## Co4GeSi3 (space group R3), -0.75% biaxial strain in the (0001) plane
SevenNet-0 (machine-learned potential) results
energy relative to the unstrained cell: 1.258 meV/atom
mean in-plane stress, positive in tension: -2.388 GPa

## vacancy-ordered double perovskite Cs2SnBr6
PET-OMat-S (machine-learned potential) results
volume: 40 Å³/atom

## Ba2SrTi3O9 (space group Cmmm)
r2SCAN results
volume: 13 Å³/atom

## Ag (space group Fm-3m)
PBE results
remark: doubtful
mean distance to the nearest neighbour: 2.933 Å

## Mn3CuAu2Sn2 (space group Amm2), +2% uniaxial strain along [100], other dimensions held
vdW-DF-C09 results
net moment: 1.2 μB/atom

## Pb2SnTiO6 (space group Pmm2)
PBE results
mean electron mass: 0.83 m_e

## ferroelectric LiNbO3 (space group R3c), -0.8% [0001] uniaxial strain
PBEsol results
lowest optical phonon at the zone centre (negative if imaginary): 148.3 cm⁻¹
mean electronic relative permittivity: 5.509
long-wavelength refractive index (mean over directions): 2.347
birefringence (extraordinary less ordinary index): -0.042
experiment: unstrained LiNbO3 (R3c): electronic permittivity = 4.5 (single crystal, at 1060 nm, square of refractive index at 1.06 um), refractive index = 2.286 (single crystal, n0), size of the birefringence = 0.09 (single crystal, at 589 nm)

## 413 MAX phase Ti4AlN3, under biaxial strain of -2% in the (0001) plane
PBEsol results
strain normal to the (0001) plane: 1.164 %

## GaAlN2 (space group R3m), R3m ordered phase, 50% dissimilar pairs
PBE results
volume: 11 Å³/atom

## Si3GeN4SeO (space group P1), +0.75% biaxial strain in the (100) plane
r2SCAN results
longest distance from Se to its first shell of neighbours: 2.283 Å
strain normal to the (100) plane: -0.266 %

## ScInO3 (space group Cm)
SevenNet-l3i5 (machine-learned potential) results
energy of formation: -2.5 eV/atom

## Sc3InN4 (space group Pmmm)
PBE results
energy of formation: -1.3 eV/atom